First-principles data

Calculations on the Au_{Si}–F_{i} pair in diamond cubic silicon [Fd-3m] (charge +1, spin 1/2, about Cs symmetry, nucleus: Si with 3 Si at 2.33 to 2.36 Å and 1 Au at 2.44 Å, 4.18 Å from the atom with the most spin, mean of 2 alike) with PBEsol on HSE06 geometries (remark: rough, as it's sensitive to the k-mesh; the isotropic part lacks core polarization) yield an isotropic ²⁹Si hyperfine coupling a of -17.0 MHz and an axial ²⁹Si hyperfine coupling b (A∥ = a + 2b) of -7.06 MHz.